Calculated properties

Calculations on Mo substituting for Ir in NbIr3 in Pm-3m (1 in 24) with r2SCAN+SOC yield an average DOS within approximately ±0.4 eV of the Fermi level of 0.452 states/eV per atom. With DFT (r2SCAN), we obtain for a neutral Al vacancy defect (Vac_Al) (site 1 of 2) in ZrInAl₂ in I4̄m2, no. 119 (36-site supercell) an average DOS within approximately ±0.4 eV of the Fermi level of 0.423 states/eV per atom. Calculations on a neutral Cu interstitial defect (Cuᵢ) in CdZn₃Te₄ in R3m, no. 160 (32-atom simulation cell, with respect to the elemental phases) with r2SCAN+D3(BJ)-ATM+SOC (remark: doubtful: it includes the strain energy of another functional's geometry) yield a formation energy of 2.22 eV. Calculations on Eu2BiSb2 in Immm with hybrid DFT (HSE06) yield an average DOS within approximately ±0.4 eV of the Fermi level of 0.369 states/eV per atom, a degree of spin polarisation around EF of 16.49 % and a maximum local spin moment of 6.684 μ_B. Calculations on Cs₂TiClBr₅ in I4mm, no. 107 with DFT (PBEsol) (remark: doubtful) yield a hole effective mass (harmonic mean over directions) of 1.168 m₀. With MACE-MPA-0 (machine-learned potential), we obtain for Ni2Cu3Al5 in Cm an atomic volume of 13.5 Å^3/atom. With DFT (PBEsol), we obtain for a (101̄0) thin film of MgSc₂SnO₆ (about 9 Å thick, orientation given in the ordered crystal's axes, with aluminum in place of the outermost scandium) a calculated Eg (direct) of 0.963 eV. With vdW-DF2, we obtain for the (100) face of Ti₂VSi₂ in P4/mbm, no. 127 (6.4 Å thick film) a magnetization M of 0.27 μ_B/atom.